formula & theory & remark & negative base-10 logarithm of the acid dissociation constant at 25 °C \\
\hline
ionization equilibrium [GeCl4(OH)(H2O)]⁻ ⇌ H⁺ + [GeCl4(OH)2]²⁻ in water & PBE0-D3(BJ)/SMD//B3LYP-D4 with 12 explicit outer waters & the same calculation in ωB97M-V/SMD missed its lab check; the method's mean absolute error on like measurements is 2.2 log units; a species often fell apart among outer waters & 3.7 \\
the aqueous equilibrium [Te(OH)3(H2O)2]⁺ ⇌ [TeO(OH)2(H2O)] + H2O + H⁺ & ωB97M-V/C-PCM//B3LYP-D4 with no outer waters and a literature proton hydration energy & the same calculation in ωB97M-V/SMD missed its lab check & -1.7 \\